Compound & Symmetry & Case & Theory & Remark & Surface energy per unit area [J m-2] \\
\hline
CuAl2-type Sn$_{2}$Fe (1 1 2) surface & - & - & r²SCAN & - & 0.82 \\
Mg$_{3}$La$_{2}$Li (20$\bar{2}$5) surface & R$\bar{3}$m, rhombohedral & - & r²SCAN & - & 0.88 \\
Mo$_{3}$Ga$_{4}$Mn$_{2}$BeZnO$_{16}$ (11$\bar{2}$0) surface & P3m1, trigonal & - & r²SCAN & - & 1.38 \\
Mn4FeAs4 & I4/m & (110) surface & r²SCAN & - & 0.45 \\
W3Mo & Pm-3n & (321) surface & r²SCAN & - & 3.64 \\
Al$_{2}$Ca$_{3}$SrGe$_{2}$O$_{12}$ (0 1 2) surface & Pm, monoclinic & - & r2SCAN+rVV10 & - & 1.27 \\
Sn$_{4}$Zn$_{3}$O$_{7}$ (5 1 0) surface & Cmc2$_{1}$, orthorhombic & - & r²SCAN & - & 0.59 \\
RbZn2Sb2 & Pnma & (201) surface & r²SCAN & - & 0.38 \\
NiB4O7 & Ama2 & (100) surface & r2SCAN+U & - & 0.48 \\
ordered Mg$_{0.8}$Cd$_{0.2}$S (1 0 0) surface & I$\bar{4}$m2, tetragonal & - & r²SCAN & - & 0.63 \\
ordered Hf$_{0.5}$Zr$_{0.5}$Al$_{3}$ (0 0 1) surface & I4/mmm, tetragonal & - & r²SCAN & - & 1.70 \\
AlIn$_{3}$LiAs$_{3}$Se$_{2}$ (1 0 0) surface & Imm2, orthorhombic & - & r2SCAN+rVV10 & - & 0.70 \\
TlGeO$_{3}$ (1 1 0) surface & Pm$\bar{3}$m, cubic & - & r2SCAN+rVV10 & perhaps lowered by a distortion & 0.83 \\
NiAs$_{2}$O$_{6}$ (0001) surface & P$\bar{3}$1m, trigonal & - & r2SCAN+U & - & 0.94 \\
Lu$_{4}$Li$_{3}$Na$_{3}$O$_{9}$ (1 1 $\bar{2}$) surface & Cm, monoclinic & - & r²SCAN & - & 0.78 \\
Ti$_{2}$BaO$_{5}$ (1 3 1) surface & Cmcm, orthorhombic & - & r²SCAN & - & 0.47 \\
ScIrB$_{2}$O$_{6}$ (10$\bar{1}$7) surface & R$\bar{3}$, rhombohedral & - & r²SCAN & - & 1.55 \\
Mo$_{2}$CH (10$\bar{1}$1) surface & R$\bar{3}$m, rhombohedral & - & r²SCAN & - & 2.32 \\
LiScNiSi & F-43m & (210) surface, no spin & r²SCAN & - & 1.57 \\
BiLa$_{2}$NaSeS (0001) surface & P$\bar{3}$m1, trigonal & - & r2SCAN+rVV10 & - & 0.48 \\
GaSc$_{4}$Ge$_{3}$O$_{4}$ (1 0 2) surface & P$\bar{4}$m2, tetragonal & - & r²SCAN & - & 0.93 \\
Al$_{2}$FeSi (1 0 1) surface & P4$_{2}$/mnm, tetragonal & - & r²SCAN & - & 1.48 \\
CsTl3Sn4S6 & P21 & (100) surface & r²SCAN & - & 0.16 \\
B2O3NH3 & P21 & (001) surface & r2SCAN+rVV10 & - & 0.17 \\